DFT results

ghiaraite (CaCl2·4H2O) by r2SCAN+rVV10 shifted to the HSE06 gap -> refractive index for 589 nm light polarised at an angle of 41° to the a-axis 1.59, n(589 nm) at 44° from the b axis 1.63, refractive index for 589 nm light polarised at an angle of 57° to the a-axis 1.63
KAlSn2F8 in P-1, No. 2 by r2SCAN shifted to the HSE06 gap -> n(589 nm) at 26° from the b axis 1.60, refractive index for 589 nm light polarised at an angle of 10° to the a-axis 1.64, refractive index (589 nm, 36° from c) 1.65
C18H28N4O8 in P-1, No. 2 by r2SCAN+rVV10 shifted to the HSE06 gap -> n(589 nm) at 37° from the b axis 1.48, refractive index (589 nm, 38° from c) 1.67, refractive index for 589 nm light polarised at an angle of 47° to the a-axis 1.70
Cu2GaAlTe4 in I-4, No. 82 by r2SCAN+rVV10 shifted to the HSE06 gap -> ordinary-ray index of refraction at a wavelength of 589 nm 3.62, refractive index along the c axis at 589 nm 3.66
C12H11BrO4S in P-1, No. 2 by r2SCAN+rVV10 shifted to the HSE06 gap -> n(589 nm) at 54° from the b axis 1.61, refractive index (589 nm, 31° from c) 1.82, refractive index for 589 nm light polarised at an angle of 26° to the a-axis 1.97
K2Ti(BO3)2 in R-3m, No. 166 by r2SCAN shifted to the HSE06 gap -> ordinary-ray index of refraction at a wavelength of 589 nm 1.93, refractive index along the c axis at 589 nm 1.78
ZnNbF6 in C2/m by r2SCAN shifted to the HSE06 gap -> refractive index for 589 nm light polarised at an angle of 47° to the a-axis 1.54, refractive index (589 nm, 13° from c) 1.55, refractive index for 589 nm light polarised parallel to the b-axis 1.55
Co(VO)2(PO4)2 in P2_1/c, No. 14 by r2SCAN+U shifted to the HSE06 gap -> refractive index for 589 nm light polarised at an angle of 13° to the a-axis 1.87, refractive index for 589 nm light polarised parallel to the b-axis 1.88, refractive index (589 nm, 17° from c) 2.12
Li5MnOF5 in P-6m2 by r2SCAN+U shifted to the HSE06 gap -> ordinary-ray index of refraction at a wavelength of 589 nm 1.52, refractive index along the c axis at 589 nm 1.45
Tl3CuF6 in R-3m, No. 166 by r2SCAN shifted to the HSE06 gap -> ordinary-ray index of refraction at a wavelength of 589 nm 2.68, refractive index along the c axis at 589 nm 5.25
C14H14AgN5O3 in P2/c, No. 13 by r2SCAN+rVV10 shifted to the HSE06 gap -> refractive index for 589 nm light polarised parallel to the b-axis 1.80, refractive index along the c axis at 589 nm 1.85, index of refraction for 589 nm light polarized perpendicular to the bc-plane 2.12
NaHg2Cl5 in P1 by r2SCAN+rVV10 shifted to the HSE06 gap -> refractive index (589 nm, 39° from c) 1.77, refractive index for 589 nm light polarised at an angle of 29° to the a-axis 1.82, n(589 nm) at 50° from the b axis 1.99